Computed values

1. Cr5 Mg1 Se5 Te3 (Cm, monoclinic): SevenNet-0 (machine-learned potential) volume 22.6 Å3/atom
2. Fe3 N2 (Pnma, orthorhombic), (001) slab, 11.0 Å film: HSE06 calculated band-gap energy 0.00 eV
3. Se1 Si1 Th1 (I4/mmm, tetragonal), neutral Se vacancy, 30-atom cell, from the pure elements: GAM (remark: doubtful: it includes the strain energy of another functional's geometry) ΔE_f 2.76 eV
4. Ca1 Ga2 La1 Pd4, (11-20) thin film, about 9 Å thick: r2SCAN work function 3.57 eV